Calculated properties

| Compound | System | Functional | Remark | Initial-state oxygen 1s core-electron binding energy minus its mean value in the film without defects [eV] | O 1s binding energy shift in the initial-state approximation, relative to the same atom without the defect [eV] |
|---|---|---|---|---|---|
| InGaZnO4 (amorphous, quench rate = 3 K/ps) | O atom (bonded to 1 Ga and 3 Zn; 3.05 Å from the defect) at an O vacancy (charge 0; the missing O was bonded to 1 Ga and 2 Zn; nearest metals Ga at 1.4 Å, Zn at 1.8 Å, Zn at 1.9 Å, Ga at 2.9 Å and Ga at 3.0 Å) | r2SCAN | not checked against measurements; a learned potential made the glass; with the core hole its sign may differ | 0.17 | -0.08 |